H-terminated Si(100)-(2×1) with one H per dimer atom, reaction Si-H* + AlEt3 → Si-AlEt2* + C2H6 (ligand exchange on a hydrogen-ended surface), 1.18 nm² cell by transition-state theory on HSE06-D3(BJ)//r2SCAN+rVV10 (remark: not checked against measurements) → log10 of the rate constant of crossing the barrier in s⁻¹ (from the adsorbed state, 100 °C) 1.4, log10 of the rate constant of crossing the barrier in s⁻¹ (from the adsorbed state, 200 °C) 3.7, log10 of the rate constant of crossing the barrier in s⁻¹ (from the adsorbed state, 300 °C) 5.3, log10 of the rate constant of crossing the barrier in s⁻¹ (from the adsorbed state, 400 °C) 6.3
β-Si3N4 (P63/m), C on N's site next to interstitial O, charge -1, on the N site with 3 Si at 1.73 to 1.74 Å, atom: Si with 3 N at 1.72 to 1.74 Å and 1 C at 1.84 Å, 1.8 Å from the defect by r2SCAN meta-GGA → Bader charge of Si (ground state) 3.00 e, change in the Bader charge of Si (from the perfect crystal) -0.08 e